First-principles data

r2SCAN meta-GGA run on Pr₂PdGa₁₂ (#125) finished: average partial charge on praseodymium by Bader partitioning = 1.44 e, average partial charge on palladium by Bader partitioning = -0.96 e, average partial charge on gallium by Bader partitioning = -0.16 e
r2SCAN meta-GGA run on Sc4V2In3N3 (C2/c) finished: average partial charge on scandium by Bader partitioning = 1.61 e, average partial charge on vanadium by Bader partitioning = 1.07 e, average partial charge on indium by Bader partitioning = -0.94 e, average partial charge on nitrogen by Bader partitioning = -1.92 e
r²SCAN+rVV10 run on Tl₃U₃ZrS₈ (#166) finished: average partial charge on thallium by Bader partitioning = 0.63 e, average partial charge on uranium by Bader partitioning = 1.92 e, average partial charge on zirconium by Bader partitioning = 2.08 e, average partial charge on sulfur by Bader partitioning = -1.22 e
r²SCAN+rVV10 run on CuZn₂SnSe₄ (#121) finished: average partial charge on copper by Bader partitioning = 0.42 e, average partial charge on zinc by Bader partitioning = 0.81 e, average partial charge on tin by Bader partitioning = 1.01 e, average partial charge on selenium by Bader partitioning = -0.76 e